{"formula": "an extra Sn atom in amorphous Ta4N", "case": "relaxed from the largest voids, mean over sites", "xc": "r²SCAN", "remark": "this method missed its lab check; a learned potential made the glass; single hops understate the barrier to diffusion", "smallest single-jump activation barrier [eV]": 2.29, "E_sol at the saddle point of the easiest hop, referenced to bulk Sn [eV]": 2.34}
{"formula": "added V atom in a-Ta39Al14N47", "case": "relaxed from the largest voids, mean over sites", "xc": "RPBE on r2SCAN geometries", "remark": "the same calculation in r2SCAN missed its lab check; a learned potential made the glass; single hops understate the barrier to diffusion", "smallest single-jump activation barrier [eV]": 1.11, "E_sol at the saddle point of the easiest hop, referenced to bulk V [eV]": 2.20}
{"formula": "Zn atom inserted into amorphous NbN", "case": "relaxed from the largest voids, mean over sites", "xc": "PBEsol on r2SCAN geometries", "remark": "the same calculation in r2SCAN missed its lab check; a learned potential made the glass; other atoms move most in some hops; single hops understate the barrier to diffusion", "smallest single-jump activation barrier [eV]": 1.61}